First-principles data

Task: estimate the hybrid DFT (HSE06) result for Fe substituting for Al (site 2 of 2) in D022 NbAl3 [I4/mmm] (1 in 27).
Answer: electronic DOS in a window of about ±0.4 eV centered on the Fermi energy 0.160 states/eV per atom, spin polarization near E$_{F}$ -5.97 %, total spin moment m$_{s}$ of the cell 4.656 Bohr magnetons and largest atomic spin magnetic moment 3.404 Bohr magnetons

Q: What does hybrid DFT (HSE06) give for Cl$_{S}$ in a sheet of O$_{6}$S$_{2}$Sr (with 25% chlorine) (remark: doubtful)?
A: The CBM depth below vacuum is 4.79 eV.

Task: estimate the DFT (r2SCAN) result for Bi substituting for Te in Cd2HgS2Te [I-4m2] (1 in 5).
Answer: a-axis lattice constant 4.307 angstrom, unit-cell parameter c 18.65 angstrom, mean distance between the dopant and its 4 nearest neighbours 2.853 angstrom and volume change per atom 0.706 %

Q: What does r2SCAN+rVV10 give for tetragonal Al$_{4}$FeGe$_{2}$Sc$_{2}$ [I4/mmm]?
A: The electronic DOS in a window of about ±0.2 eV centered on the Fermi energy is 0.425 states/eV per atom.

Task: estimate the mBEEF result for orthorhombic Pd$_{4}$Te(010) surface [Fdd2] (9.9 Å thick film) (remark: doubtful: it includes the strain energy of another functional's geometry).
Answer: surface formation energy 1.02 J m-2

Task: estimate the r2SCAN+rVV10 result for monoclinic O$_{4}$SnZr(001) surface [C2/c] (7.6 Å thick film).
Answer: theoretical band gap 3.04 eV

Task: estimate the r2SCAN+SOC result for Ag6SnSb [P4/mmm].
Answer: electronic DOS in a window of about ±0.4 eV centered on the Fermi energy 0.268 states/eV per atom

Task: estimate the rVV10 result for Na$_{Zr}$ in monoclinic Te$_{4}$TiZr [P2/m] (1 out of 4).
Answer: electronic DOS in a window of about ±0.4 eV centered on the Fermi energy 0.451 states/eV per atom